First-principles data

rhombohedral RbNdS2(10-14)/rhombohedral RbHoSe2(10-14) stack
functional: r2SCAN+rVV10
work of separation: 0.960 J/m²
shortest distance across: 2.77 Å
interface dipole: -0.476 eV

hexagonal ruthenium(10-11)/monoclinic calcium dialuminate (110) stack, coincidence cell 2
functional: r2SCAN+rVV10
remark: this method failed a lab check: work of separation
work of separation: 1.80 J/m²